Simulation summary

| Crystal | Case | Theory | Remark | log10 of the site-normalized backward rate constant in s⁻¹ at unit coverages, 300 °C |
|---|---|---|---|---|
| HCOOH* → CHOH* + O* on Ru(0001) with 0.6 p-cymene molecules per nm² preadsorbed | 1.59 nm² cell, cymene: p-cymene | harmonic transition-state theory on optB88-vdW//rev-vdW-DF2 | the same calculation in rev-vdW-DF2 missed its lab check on clean surfaces' barriers; an adsorbed state may be short-lived | 3.5 |